{"compound": "a-InGaZnO (In:Ga:Zn = 1:1:4)", "system": "O atom (of a hydroxyl; neighbours Zn at 2.16 Å (which has 5 O), In at 2.20 Å (6 O), In at 2.26 Å (6 O); H at 0.977 Å; 0.98 Å from the defect) at interstitial H (charge +1; as a hydroxyl; nearest metals Zn at 2.5 Å, Zn at 2.5 Å, In at 2.6 Å, Zn at 2.7 Å and In at 2.7 Å)", "method": "r²SCAN ΔSCF", "remark": "a learned potential made the glass; includes a lasting rearrangement of the glass; without the cell's charged background, about 0.2 eV higher per unit of positive charge", "O 1s core-level shift (CLS) from the mean O binding energy in the pristine film [eV]": 1.44}